non-crystalline HfO2 layer over a non-crystalline Al2O3 underlayer, Al atom (bonded to 5 O at 1.83 to 1.96 Å; 1.6 Å from the defect's centre; 0.1 Å into the amorphous HfO2 from the interface) at an O vacancy (charge +2; 1.7 Å into the amorphous HfO2 from the interface) in a stack | PBEsol ΔSCF on HSE06 geometries (remark: atoms' shifts narrowly missed their lab check; one small model of the interface; includes a wider rearrangement of the stack; the frozen core made Al's shifts 12% off in test molecules) | core-level Al 2p binding-energy shift (relative to the same atom without the defect) 0.28 eV | initial-state part of the Al 2p shift (relative to the same atom without the defect) 0.27 eV | final-state (screening) part of the Al 2p shift (relative to the same atom without the defect) 0.01 eV
amorphous Al2O3 on amorphous InGaZnO4, Al atom (bonded to 3 O at 1.72 to 1.77 Å and 1 N at 1.87 Å; bonded to the added N; 0.5 Å into the amorphous Al2O3 from the interface) at an O vacancy with added N (charge +1; 0.1 Å into the amorphous InGaZnO4 from the interface) in a stack | r²SCAN ΔSCF on HSE06 geometries (remark: atoms' shifts narrowly missed their lab check; one small model of the interface; includes a wider rearrangement of the stack; the frozen core made Al's shifts 12% off in test molecules) | core-level Al 2p binding-energy shift (relative to the mean line inside the amorphous Al2O3 without the defect) 0.35 eV
wurtzite AlN, As atom occupying an Al lattice site (AsAl), charge -2, atom: Al with 5 N at 1.93 to 2.08 Å, 4.6 Å from the defect | r²SCAN ΔSCF (remark: such values missed their lab check, which had only other elements) | core-level Al 2p binding-energy shift (relative to the perfect crystal) -0.81 eV | initial-state part of the Al 2p shift (relative to the perfect crystal) -0.68 eV | final-state (screening) part of the Al 2p shift (relative to the perfect crystal) -0.13 eV
Al2O3 on GaN(0001), Al atom (bonded to 3 O at 1.74 to 1.85 Å and 1 Al at 2.65 Å; 1.6 Å from the defect's centre; 4.6 Å into the amorphous Al2O3 from the interface at the Ga face (0001) of GaN) at an O vacancy (charge 0; 4.8 Å into the amorphous Al2O3 from the interface at the Ga face (0001) of GaN) in a stack | HSE06 ΔSCF (remark: atoms' shifts narrowly missed their lab check; one small model of the interface; the glass has partly ordered; the frozen core made Al's shifts 12% off in test molecules) | core-level Al 2p binding-energy shift (relative to the same atom without the defect) -0.73 eV
alpha-Al2O3, defect pair of a C atom occupying an Al lattice site and an O vacancy defect (CAl–VO), charge +3, atom: Al with 5 O at 1.75 to 1.97 Å, 2.1 Å from the defect | PBEsol ΔSCF on r²SCAN geometries (remark: such values missed their lab check, which had only other elements) | core-level Al 2p binding-energy shift (relative to the perfect crystal) 1.60 eV
non-crystalline Al2O3 layer over a non-crystalline SiO2 underlayer, Al atom (bonded to 1 H at 1.62 Å, 3 O at 1.77 to 2.10 Å and 1 Si at 2.43 Å; bonded to the added H; 2.1 Å into the amorphous Al2O3 from the interface) at an O vacancy with added H (charge -1; 1.2 Å into the amorphous Al2O3 from the interface) in a stack | PBEsol ΔSCF on HSE06 geometries (remark: atoms' shifts narrowly missed their lab check; one small model of the interface; atoms move off their sites; the frozen core made Al's shifts 12% off in test molecules) | core-level Al 2p binding-energy shift (relative to the same atom without the defect) -1.01 eV | initial-state part of the Al 2p shift (relative to the same atom without the defect) -0.49 eV | final-state (screening) part of the Al 2p shift (relative to the same atom without the defect) -0.52 eV
Ge(001)–Al2O3 interface, Al atom (bonded to 4 O at 1.69 to 1.84 Å; 1.6 Å into the amorphous Al2O3 from the interface) in a stack | PBEsol ΔSCF on HSE06 geometries (remark: atoms' shifts narrowly missed their lab check; one small model of the interface; the frozen core made Al's shifts 12% off in test molecules) | core-level Al 2p binding-energy shift (relative to the mean line inside the amorphous Al2O3) -0.61 eV | initial-state part of the Al 2p shift (relative to the mean line inside the amorphous Al2O3) -0.30 eV | final-state (screening) part of the Al 2p shift (relative to the mean line inside the amorphous Al2O3) -0.31 eV
baddeleyite-type HfO2, defect pair of an Al atom occupying a Hf lattice site and a Sn atom occupying a Hf lattice site (AlHf–SnHf), charge -1, atom: Al with 6 O at 1.85 to 2.10 Å, part of the defect | PBEsol ΔSCF on r²SCAN geometries (remark: such values missed their lab check, which had only other elements) | core-level Al 2p binding-energy shift (relative to Al on Hf's site at charge -1) -0.05 eV
amorphous Al2O3 on amorphous Si3N4, Al atom (bonded to 3 O at 1.74 to 1.80 Å and 1 N at 1.88 Å; 1.4 Å into the amorphous Al2O3 from the interface) in a stack | HSE06 ΔSCF (remark: atoms' shifts narrowly missed their lab check; one small model of the interface; the frozen core made Al's shifts 12% off in test molecules) | core-level Al 2p binding-energy shift (relative to the mean line inside the amorphous Al2O3) 0.13 eV
non-crystalline Al2O3 layer over a non-crystalline In3GaZn2O8 underlayer, Al atom (bonded to 5 O at 1.76 to 2.09 Å; 0.3 Å into the amorphous In3GaZn2O8 from the interface) in a stack | HSE06 ΔSCF (remark: atoms' shifts narrowly missed their lab check; one small model of the interface; the frozen core made Al's shifts 12% off in test molecules; includes this model's interface dipole) | core-level Al 2p binding-energy shift (relative to the mean line inside the amorphous Al2O3) -0.38 eV
Al2O3 on the cation-terminated (001) face of In0.5Ga0.5As, Al atom (bonded to 5 O at 1.79 to 1.96 Å; 1.8 Å into the amorphous Al2O3 from the interface) in a stack | PBEsol ΔSCF on HSE06 geometries (remark: atoms' shifts narrowly missed their lab check; one small model of the interface; the alloy is an ordered stand-in; the frozen core made Al's shifts 12% off in test molecules) | core-level Al 2p binding-energy shift (relative to the mean line inside the amorphous Al2O3) -0.75 eV | initial-state part of the Al 2p shift (relative to the mean line inside the amorphous Al2O3) -0.53 eV | final-state (screening) part of the Al 2p shift (relative to the mean line inside the amorphous Al2O3) -0.22 eV
rhombohedral LaAlO3 (R-3c), N on O's site, charge -1, atom: Al with 1 N at 1.90 Å and 5 O at 1.92 to 1.93 Å, 1.9 Å from the defect | PBEsol ΔSCF on r²SCAN geometries (remark: such values missed their lab check, which had only other elements) | core-level Al 2p binding-energy shift (relative to the perfect crystal) -0.52 eV
Al2O3 on Al0.25Ga0.75N(0001), Al atom (bonded to 5 O at 1.77 to 1.99 Å; 2.1 Å from the defect's centre; 1.9 Å into the amorphous Al2O3 from the interface at the Ga face (0001) of Al0.25Ga0.75N) at an O vacancy (charge +2; 0.8 Å into the amorphous Al2O3 from the interface at the Ga face (0001) of Al0.25Ga0.75N) in a stack | HSE06 ΔSCF (remark: atoms' shifts narrowly missed their lab check; one small model of the interface; the glass has partly ordered; the frozen core made Al's shifts 12% off in test molecules) | core-level Al 2p binding-energy shift (relative to the same atom without the defect) 1.22 eV
commensurately strained Al0.25Ga0.75N on (0001) GaN, Al atom (bonded to 3 N at 1.88 to 1.89 Å; 1.9 Å from the defect's centre; 1.0 Å into the Al0.25Ga0.75N from the interface at the N face (000-1) of GaN) at an N vacancy (charge 0; spin moment 1 μB; 0.9 Å into the GaN from the interface at the N face (000-1) of GaN) in a stack | r²SCAN ΔSCF on HSE06 geometries (remark: atoms' shifts narrowly missed their lab check; one small model of the interface; the alloy is an ordered stand-in; the mean of any spin-split line; includes a move of the unpaired electrons, which photoemission may not show; the frozen core made Al's shifts 12% off in test molecules) | core-level Al 2p binding-energy shift (relative to the mean line inside the Al0.25Ga0.75N without the defect) -0.01 eV
amorphous Al2O3 on amorphous InGaZn4O7, Al atom (bonded to 4 O at 1.77 to 1.89 Å; 1.3 Å from the defect's centre; 2.1 Å into the amorphous Al2O3 from the interface) at an O vacancy with added 2 H (charge +2; 1.4 Å into the amorphous Al2O3 from the interface) in a stack | r²SCAN ΔSCF on HSE06 geometries (remark: atoms' shifts narrowly missed their lab check; one small model of the interface; includes a wider rearrangement of the stack; the frozen core made Al's shifts 12% off in test molecules) | core-level Al 2p binding-energy shift (relative to the same atom without the defect) 1.09 eV
non-crystalline Al2O3 layer over a non-crystalline InGa3Zn2O8 underlayer, Al atom (bonded to 5 O at 1.75 to 2.07 Å; 2.2 Å from the defect's centre; 2.9 Å into the amorphous Al2O3 from the interface) at an O vacancy (charge +2; 5.2 Å into the amorphous Al2O3 from the interface) in a stack | HSE06 ΔSCF (remark: atoms' shifts narrowly missed their lab check; one small model of the interface; the frozen core made Al's shifts 12% off in test molecules) | core-level Al 2p binding-energy shift (relative to the same atom without the defect) 0.99 eV